Relaxed structures from a DFT study of Li on Mg's site next to Na on Mg's site in MgO (Fm-3m)

They can include metastable forms, forms that only their symmetry keeps from distorting, and reference structures, such as a clean host or a free molecule. Many lattices were held, and may come from another functional. Learned potentials proposed many of the starting structures, and made any amorphous part.

A supercell with the defect (1 Li, 78 Mg, 1 Na and 80 O atoms, charge -1, net moment 1 μB), relaxed in HSE06:
160
Lattice="4.2038 8.4076 -8.4076 8.4076 8.4076 4.2038 8.4076 -8.4076 4.2038" pbc="T T T"
Mg 4.195 6.324 -6.263
O 6.312 6.309 -6.299
Mg 8.412 6.313 -6.298
Mg 6.275 8.412 -6.335
O 8.414 8.405 -6.301
Li 12.584 0.192 -4.205
O 8.391 2.12 -4.209
Mg 10.53 2.104 -4.205
O 2.102 4.191 -4.19
Mg 4.195 4.201 -4.197
O 6.3 4.207 -4.206
Mg 8.405 4.201 -4.206
O 10.501 4.216 -4.207
O 4.216 6.299 -4.178
Mg 6.305 6.312 -4.198
O 8.406 6.305 -4.202
Mg 10.508 6.303 -4.204
O 6.304 8.407 -4.197
Mg 8.394 8.406 -4.208
O 10.507 8.398 -4.203
O 8.392 10.495 -4.203
Mg 10.487 10.477 -4.204
O 10.508 12.487 -4.204
Mg 12.547 12.503 -4.203
Mg 10.543 -0.018 -2.156
O 8.407 -0.001 -2.1
O 12.615 -0.014 -2.067
O 2.102 2.101 -2.101
Mg 4.201 2.098 -2.098
O 6.307 2.101 -2.105
Mg 8.417 2.094 -2.113
O 10.51 2.116 -2.092
Mg 12.607 2.082 -2.129
O 14.711 2.104 -2.101
O 4.205 4.2 -2.1
Mg 6.305 4.199 -2.103
O 8.407 4.203 -2.106
Mg 10.512 4.201 -2.103
O 12.608 4.211 -2.097
Mg 14.712 4.203 -2.101
O 6.309 6.305 -2.102
Mg 8.41 6.304 -2.104
O 10.512 6.306 -2.106
Mg 12.613 6.303 -2.103
O 14.701 6.305 -2.114
Mg 16.835 6.307 -2.083
O 8.407 8.406 -2.104
Mg 10.506 8.404 -2.096
O 12.61 8.403 -2.101
Mg 14.717 8.399 -2.096
Mg 8.407 10.512 -2.103
O 10.509 10.493 -2.091
Mg 12.603 10.496 -2.09
O 14.707 10.517 -2.112
Mg 16.821 10.506 -2.095
Mg 10.505 12.625 -2.112
O 12.607 12.607 -2.105
Mg 14.7 12.625 -2.098
Mg 6.316 -2.1 -0.006
O 8.399 -2.102 0.008
Mg 10.507 -2.1 0.015
O 2.168 0.012 0.001
Mg 4.219 0.02 -0.001
O 6.311 0.001 -0.003
Mg 8.419 -0.005 -0.012
O 10.508 0.011 0.019
Mg 12.606 0.003 0.002
Mg 2.083 2.084 0.001
O 4.212 2.11 0
Mg 6.309 2.104 -0.004
O 8.41 2.102 -0.001
Mg 10.511 2.097 -0.007
O 12.607 2.105 0.006
Mg 14.708 2.101 -0.004
Mg 4.205 4.203 0.003
O 6.309 4.192 -0.013
Mg 8.403 4.201 -0.008
O 10.506 4.206 0.004
Mg 12.608 4.197 -0.004
O 14.697 4.191 0.002
Mg 16.829 4.219 -0.001
Mg 6.305 6.309 -0.015
O 8.423 6.299 -0.024
Mg 10.513 6.311 -0.003
O 12.608 6.304 0
Mg 14.701 6.304 -0.003
O 16.703 6.299 -0.002
Na 18.92 6.313 -0.001
Mg 8.403 8.411 0
O 10.513 8.406 -0.001
Mg 12.607 8.41 0.007
O 14.7 8.42 -0.005
Mg 16.834 8.39 -0.003
O 18.886 8.514 -0.002
Mg 10.503 10.506 0.006
O 12.611 10.511 0.001
Mg 14.714 10.508 0
O 6.323 6.299 1.995
Mg 6.311 -4.205 2.101
O 8.407 -4.196 2.097
Mg 10.506 -4.211 2.108
O 6.304 -2.102 2.103
Mg 8.407 -2.104 2.1
O 10.508 -2.102 2.106
Mg 12.611 -2.104 2.107
Mg 6.306 -0.003 2.096
O 8.408 -0.004 2.102
Mg 10.511 -0.001 2.103
O 12.608 0.005 2.108
Mg 14.711 0.006 2.102
Mg 4.201 2.101 2.101
O 6.308 2.086 2.091
Mg 8.402 2.088 2.09
O 10.504 2.112 2.114
Mg 12.608 2.107 2.103
O 14.708 2.107 2.105
O 4.204 4.201 2.101
Mg 6.302 4.218 2.112
O 8.404 4.2 2.106
Mg 10.496 4.218 2.099
O 12.6 4.207 2.112
Mg 14.717 4.208 2.097
O 16.815 4.202 2.103
Mg 8.399 6.324 2.06
O 10.517 6.309 2.099
Mg 12.617 6.313 2.095
O 14.702 6.304 2.11
Mg 16.837 6.308 2.08
O 8.411 8.394 2.068
Mg 10.48 8.412 2.133
O 12.618 8.409 2.098
Mg 14.719 8.405 2.094
O 18.935 6.299 2.209
O 8.417 -6.237 4.203
Mg 8.412 -4.2 4.204
O 10.518 -4.198 4.204
O 8.405 -2.101 4.201
Mg 10.516 -2.106 4.207
O 12.606 -2.103 4.194
Mg 8.408 -0.013 4.205
O 10.511 -0.004 4.203
Mg 12.621 -0.005 4.213
O 14.709 0.014 4.188
O 8.416 2.065 4.204
Mg 10.505 2.079 4.207
O 12.592 2.12 4.205
Mg 14.718 2.099 4.21
O 16.814 2.104 4.202
Mg 12.629 4.212 4.205
O 14.714 4.205 4.201
Mg 16.82 4.203 4.206
O 10.454 4.252 4.205
O 8.568 6.189 4.204
O 12.63 6.303 4.207
Mg 10.589 6.383 4.205
O 12.607 0.002 6.298
O 14.711 2.119 6.291
Mg 16.811 2.082 6.331
O 12.602 4.211 6.296
Mg 14.745 -0.018 6.357
